Computed values

At the r2SCAN meta-GGA level, TaGaO4 in Cmmm shows an elastic constant (C44) of 113 GPa, an elastic constant (C55) of 102 GPa and an elastic constant (C66) of 47.9 GPa. At the r2SCAN meta-GGA level, GdY3P4O16 in Cm shows an elastic constant (C46) of 28.7 GPa. At the r2SCAN+rVV10 level, C18H20Cl6N2O2Pt in P-1 shows an elastic constant (C11) of 20.4 GPa, an elastic constant (C12) of 9.1 GPa, an elastic constant (C13) of 8.8 GPa, an elastic constant (C22) of 17.8 GPa, an elastic constant (C23) of 11.5 GPa and an elastic constant (C33) of 38.5 GPa. According to r2SCAN meta-GGA, InAuPr in P-62m has an elastic constant (C11) of 124 GPa, an elastic constant (C12) of 42.1 GPa, an elastic constant (C13) of 79.3 GPa, an elastic constant (C33) of 99.7 GPa and an elastic constant (C44) of 47.0 GPa.